vdW-DF2 gives 1,3-cyclohexadiene adsorbed on bare Cu(111) (coverage 1.14 per nm², intact) (remark: the same calculation in r2SCAN+rVV10 missed its lab check) an electronic adsorption energy ΔE_ads, exothermic negative of -0.49 eV. optB88-vdW//rev-vdW-DF2 gives Cu(P(CH3)3)(acac) adsorbed on Al-terminated θ-CuAl2(001) (acac: acetylacetonate) (remark: the same calculation in rev-vdW-DF2 missed its lab check; a bond is so stretched that an adsorbate may be little more than its pieces) an adsorbate binding energy (negative = attractive) of -3.98 eV and a ΔE_form, energy zero set by solid Cu and CH4, H2O, PH3 and H2 gases of 2.84 eV. r2SCAN+rVV10 gives SiH2Cl2 adsorbed on Ge(100)-(2×1), with one OH and one H on each dimer, and every OH on the same side of the row (coverage 0.78 per nm², intact) (remark: not checked against measurements; at best metastable, as a reacted form is lower in r2SCAN+rVV10) an electronic adsorption energy ΔE_ads, exothermic negative of -0.57 eV. RPBE//rev-vdW-DF2 gives H2O on F-precovered Mo(110) (10.7 F/nm²) (surface cell area 1.12 nm²) (remark: the same calculation in rev-vdW-DF2 missed its lab check on clean surfaces; the layer has a lower arrangement that the search missed) an adsorbate binding energy (negative = attractive) of -0.42 eV and a change in adsorbate binding energy from the clean surface (positive = weakened, negative = strengthened) of -0.13 eV. ωB97M-V//r2SCAN+rVV10 predicts that H2O adsorbed on the clean Cu2O(111) surface (undissociated, 0.81 molecules/nm²) has an electronic adsorption energy ΔE_ads, exothermic negative of -1.21 eV. r2SCAN+rVV10//rev-vdW-DF2 gives CH4 on the (111) surface of iridium (remark: the same calculation in rev-vdW-DF2 missed its lab check) an adsorbate binding energy (negative = attractive) of -0.19 eV. ωB97M-V//r2SCAN+rVV10 gives SiCl2 on an amorphous SiO2 film surface with [OH] = 4.1 nm⁻² (undissociated, 0.69 molecules/nm²) (remark: the same calculation in r2SCAN+rVV10 missed its lab check; one small patch, and a learned potential made the glass; the surface is metastable, as it has a lower form; at best metastable, as a reacted form is lower in r2SCAN+rVV10) an electronic adsorption energy ΔE_ads, exothermic negative of -0.93 eV. optB88-vdW//rev-vdW-DF2 predicts that adsorbed H2 on Al-terminated RuAl(100) carrying 14.9 pre-adsorbed F per nm² (surface cell area 1.07 nm²) (remark: the same calculation in rev-vdW-DF2 missed its lab check on clean surfaces; the surface itself rearranges) has an adsorbate binding energy (negative = attractive) of -0.08 eV and a change in adsorbate binding energy from the clean surface (positive = weakened, negative = strengthened) of -0.02 eV. RPA+rSE@PBEsol//r2SCAN+rVV10 gives H2S adsorbed on hydroxylated monoclinic ZrO2(-111), with 4.5 bridging OH per nm² (coverage 0.75 per nm², intact) (remark: not checked against measurements; at best metastable, as a reacted form is lower in r2SCAN+rVV10) an electronic adsorption energy ΔE_ads, exothermic negative of -0.72 eV. HSE06-D3//r2SCAN+rVV10 predicts that SiH4/monolayer MoS2, freestanding (undissociated, 0.72 molecules/nm²) (remark: not checked against measurements) has an electronic adsorption energy ΔE_ads, exothermic negative of -0.31 eV. rev-vdW-DF2 gives Hf(OiPr)4 adsorbed on bare Co(0001) (coverage 0.68 per nm², intact) (remark: the same calculation in r2SCAN+rVV10 missed its lab check; counts from the monomer, though the vapour can be largely dimers) an electronic adsorption energy ΔE_ads, exothermic negative of -1.99 eV. RPBE-D3//r2SCAN+rVV10 gives H2S on GaAs(100) (2×2) with As dimers each bearing a single H (undissociated, 0.78 molecules/nm²) (remark: not checked against measurements) an electronic adsorption energy ΔE_ads, exothermic negative of -0.30 eV. HSE06-D3//r2SCAN+rVV10 gives AlCl3 adsorbed on 4H-SiC(0001), with one OH on each top Si atom (coverage 1.02 per nm², intact) (remark: not checked against measurements; an idealized termination; counts from the monomer, though the vapour can be largely dimers) an electronic adsorption energy ΔE_ads, exothermic negative of -1.84 eV. optB88-vdW//rev-vdW-DF2 predicts that C6H6 adsorbed on Rh(111) (remark: the same calculation in rev-vdW-DF2 missed its lab check; some starts fell apart, so it may be short-lived) has an adsorbate binding energy (negative = attractive) of -2.21 eV and a reaction energy of formation from gaseous CH4 and gaseous H2 of 4.07 eV. RPBE//rev-vdW-DF2 predicts that SiCl2F2 adsorbed on Si-terminated NbSi2(10-12) (remark: the same calculation in rev-vdW-DF2 missed its lab check) has an adsorbate binding energy (negative = attractive) of 0.17 eV and a formation energy w.r.t. HF(g) + SiH4(g) + HCl(g) + H2(g) of -3.51 eV. RPBE-D3//r2SCAN+rVV10 predicts that BCl3 adsorbed on F-terminated Si(100)-(2×1) with one F per dimer atom (undissociated, 0.85 molecules/nm²) (remark: not checked against measurements; at best metastable, as a reacted form is lower in r2SCAN+rVV10) has an electronic adsorption energy ΔE_ads, exothermic negative of -0.19 eV.